Computed values

KSbSe2 [C2/c] (gap: HSE06, wavelength: 589, thickness: 500) was studied in r2SCAN+rVV10, where its computed Kane energy E_P of the lowest direct interband transition equals 0.37 eV.
TlCrF3 [I4/mcm] (gap: HSE06, wavelength: 589, thickness: 500) was studied in r2SCAN+U, where its computed Kane energy E_P of the lowest direct interband transition equals 0.00 eV.
GaSiBr₃ [P2₁/m] (gap: HSE06, wavelength: 589, thickness: 500) was studied in r2SCAN+rVV10, where its computed Kane energy E_P of the lowest direct interband transition equals 0.00 eV.
Within PBE, SmHoIn₂O₆ [Amm2] (gap: HSE06, wavelength: 589, thickness: 500) (remark: 4f levels left out) is found to have a computed Kane energy E_P of the lowest direct interband transition of 1.64 eV.
Ba₂ZnAs₂ [Ibam] (gap: G0W0, wavelength: 589, thickness: 500) was studied in r2SCAN, where its computed Kane energy E_P of the lowest direct interband transition equals 0.99 eV.
BaAlF5 [P212121] (gap: HSE06, wavelength: 589, thickness: 500) was studied in r2SCAN, where its computed Kane energy E_P of the lowest direct interband transition equals 0.00 eV.
Within r2SCAN+rVV10, Ba₂VSeS₄ [P-1] (gap: HSE06, wavelength: 589, thickness: 500) is found to have a computed Kane energy E_P of the lowest direct interband transition of 0.07 eV.
Pb(OH)₂ [Pna2₁] (gap: HSE06, wavelength: 589, thickness: 500) was studied in r2SCAN+rVV10, where its computed Kane energy E_P of the lowest direct interband transition equals 1.93 eV.